Simulation summary

[ωB97M-V//ωB97X-D3(BJ)] the product complex of the gas-phase oxygen transfer Mo(CH2CHCHCH2)2 + N2O → MoO(CH2CHCHCH2)2 + N2, triplet (remark: not checked against measurements): ΔH(298 K) relative to separated reactants = -290.1 kJ mol⁻¹
[PW6B95-D3(BJ)//ωB97X-D3(BJ)] the reactant complex of the gas-phase ligand exchange TiH2F2 + BH3 → TiH3F + BH2F, singlet (remark: not checked against measurements): ΔH(298 K) relative to separated reactants = -215.1 kJ mol⁻¹
[ωB97M-V//ωB97X-D3(BJ)] reactant complex of the gas-phase protolysis Co(tmeda)Cl2 + HN(CH3)2 → Co(N(CH3)2)(tmeda)Cl + HCl, quartet; tmeda: tetramethylethylenediamine (remark: not checked against measurements): ΔH(298 K) relative to separated reactants = -67.2 kJ mol⁻¹
[r²SCAN-D4//ωB97X-D3(BJ)] product complex of the gas-phase abstraction Ru(EtCp)2 + F → Ru(cyclo[C(CHCH3)CHCHCHCH])(EtCp) + HF, multiplicity: doublet (remark: not checked against measurements): ΔH(298 K) relative to separated reactants = -238.7 kJ mol⁻¹